formula; space group; system; functional; remark; result
α-cristobalite SiO₂(101) surface with 4.9 single silanol groups per nm²; -; "surface O atom (bonded to Si, and to Hf of the adsorbate; 0.4 Å below the adsorbate-free surface's top heavy atom) beside the adsorbed product of the step O-Hf(C5H5)(NMe2)2* + H2 → O-HfH(C5H5)(NMe2)* + HNMe2 (earlier: HfCp(NMe2)3 binds at O-H and loses NMe2 as HNMe2), 0.61 nm⁻² coverage"; HSE06 ΔSCF on r²SCAN+rVV10 geometries; "its lab check passed, but had no case like this; the product may have lower forms"; "oxygen 1s ionisation energy referred to the adsorbate-free surface's vacuum level after calibration against a single measured line 536.73 eV; O 1s relative binding energy (substrate line set to zero) -1.22 eV"
homogeneous gas reaction ZrF₄ + H → ZrF₃ + HF (abstraction by H); -; -; r²SCAN-D4//ωB97X-D3(BJ); the same calculation in ωB97M-V missed its lab check on transition metals' reaction enthalpies; molar reaction enthalpy Δ_rH at T = 298 K 96.1 kJ mol⁻¹
the gas-phase protolysis RhCp(CO)2 + HCOOH → Rh(HCOO)(CO)2 + CpH; -; -; r²SCAN-D4//ωB97X-D3(BJ); the same calculation in ωB97M-V missed its lab check on transition metals' reaction enthalpies; molar reaction enthalpy Δ_rH at T = 298 K 62.5 kJ mol⁻¹
bare (1̄11) surface of monoclinic HfO₂; -; "C atom (bonded to 3 H and C; one of 2 alike) of intact adsorbed ZnEt2, 0.76 nm⁻² coverage"; r²SCAN ΔSCF on r²SCAN+rVV10 geometries; not checked against measurements; "core-level C 1s binding-energy shift (relative to C bonded to 3 H and C in gaseous ZnEt2) -0.58 eV; initial-state part of the C 1s shift (relative to C bonded to 3 H and C in gaseous ZnEt2) 0.79 eV; final-state (screening) part of the C 1s shift (relative to C bonded to 3 H and C in gaseous ZnEt2) -1.37 eV"
interstitial H in a stack of monoclinic ZrO₂(010) between TiN(001) electrodes with 5.5 extra O per nm²; -; in monoclinic ZrO₂, 10.9 Å from the outermost electrode plane at interface 1, 9.2×10¹³ cm⁻²; HSE06 hybrid DFT; "one site in one model; only one void was searched; not checked against measurements"; defect formation energy for electrons exchanged with the electrode Fermi level, with respect to H₂ molecules 0.90 eV
monoclinic (P21/c) HfO2 with Eu on 6.25% of the cation sites and compensating vacancies on 1.56% of the O sites; -; stress-free, one quasi-random Hf30Eu2O63 cell; r2SCAN meta-GGA; -; "direction-averaged clamped-strain static permittivity 17.6; smallest principal component of the clamped static dielectric tensor 14.9; median principal value of the static relative permittivity tensor, constant strain 18.1; highest principal static k value at fixed strain 19.8"
Ru(0001), with a full layer of H in fcc hollows; -; "O atom (bonded to Ru, and to Ru of the surface; one of 2 alike) of intact adsorbed RuO4, coverage 0.99 per nm²"; r²SCAN ΔSCF on r²SCAN+rVV10 geometries; "not checked against measurements; at best metastable, as a reacted form is lower"; "ΔE_B(O 1s) relative to Ru-bonded O in RuO₄ gas with the surface's pre-adsorption work function added -4.95 eV; O 1s initial-state shift vs. Ru-bound O in RuO₄(g), adsorbate-free surface work function added -1.57 eV; core-hole screening part of the O 1s CLS relative to O bonded to Ru in an isolated RuO₄ molecule, with the pre-adsorption surface work function added to the binding energy -3.38 eV"
gas-phase ion-pair formation e⁻ + SnH2(PMe3) → SnH2⁻ + PMe3⁺ + e⁻; -; -; r²SCAN-D4//ωB97X-D3(BJ); not checked against measurements; thermochemical threshold at 0 K 7.49 eV
low-density amorphous InGaZnO₄ (5.53 g/cm³); -; "H atom (neighbours In at 1.82 Å (which has 3 O); nearest O at 2.70 and 2.77 Å) at an O vacancy holding one H (charge -1; as H on metal; the missing O was bonded to 4 In; nearest metals In at 1.9 Å, In at 2.0 Å, In at 2.5 Å, In at 2.7 Å and Ga at 3.6 Å)"; LAK on r²SCAN geometries; "such values missed their lab check, which had only other elements; a learned potential made the glass; metals trap two of the electrons, and in HSE06 such forms are almost never as stable as charge +1; includes a lasting rearrangement of the glass"; "²H NMR quadrupolar coupling parameter C_Q 0.047 MHz; asymmetry η_Q of the quadrupole coupling tensor 0.09"
isolated Ru adatom on Cu(100) under 3% biaxial tensile strain; -; -; r²SCAN+rVV10; the adatom is metastable, as it's lower once it enters or rearranges the surface; "adatom–Cu bond length (shortest) at the most stable site 2.43 Å; adatom height at the lowest-energy site, relative to the outermost atom of the clean surface 1.50 Å; Bader charge at the most stable site -0.04 e; adatom local spin magnetic moment, magnitude, by Hirshfeld analysis at the energetically most favourable site 2.24 Bohr magnetons"
cyclo[CH2CH2CH2CH2CH2] adsorbed on Rh(111); -; -; rev-vdW-DF2; -; d_max(C-C) within the adsorbate 1.55 Å
the gas-phase dissociative ionization e⁻ + TaO(NH2)3 → TaO(NH2)2 + NH2⁺ + 2 e⁻; -; -; B2GP-PLYP-D3(BJ)//ωB97X-D3(BJ); not checked against measurements; thermochemical threshold at 0 K 15.56 eV
pristine C54-TiSi₂(001); -; "reaction HfCp2Me2 → Hf(C5H5)2Me* + Me* (with further changes of bonds; HfCp2Me2 = bis(cyclopentadienyl)dimethylhafnium), lateral cell area: 1.57 nm²"; r²SCAN+rVV10; the slab has a lower form; "d_TS(Hf–C) of the bond cleaved in the reaction 3.12 Å; lower bound on the magnitude of the imaginary vibrational frequency at the transition state 45 cm⁻¹"
aqueous [WO2(C6H4O2)(OH)(H2O)]⁻; -; "distorted octahedral, singlet, ligand bound by 2 phenolic O; ligand, in any protonation state: catecholate"; B3LYP-D4/C-PCM with no outer waters; -; "shortest bond length from W to the ligand's phenolic O 2.000 Å; longest bond length from W to the ligand's phenolic O 2.098 Å; shortest bond length from W to oxo 1.746 Å; longest bond length from W to oxo 1.756 Å; W–OH bond length 1.938 Å; distance between tungsten and the coordinated water oxygen 2.502 Å"
(110) surface of molybdenum with a 2×1 superstructure of oxygen in threefold hollows at half-monolayer coverage; -; "F atom (bonded to C; one of 3 alike) of intact adsorbed hexafluorobutadiene, 0.89 nm⁻² coverage"; r²SCAN ΔSCF on r²SCAN+rVV10 geometries; "its lab check passed, but had no case like this; a bond of the surface opens"; binding energy of the F 1s photoemission line (zero at the Fermi level, calibrated using one measured line) 685.97 eV
orthorhombic Ni₂Si; No. 62; W_Ni center, Wyckoff 4c site of Ni, shortest interatomic distance 2.29 Å (to Si); LAK + defect scattering theory; not checked against measurements; direction-averaged residual resistivity per atomic percent in the dilute limit 35.4 μΩ cm per at.%